Simulation summary

Calculations on the reaction Ru(CH3C(O)CHC(CH2)O)(acac)2* → Ru(acac)2* + CH3C(O)CHC(CH2)O* on Ru(10-15) (acac: acetylacetonate) with optB88-vdW//rev-vdW-DF2 (remark: the same calculation in rev-vdW-DF2 missed its lab check) yield an activation energy from the adsorbed reactant of 0.66 eV.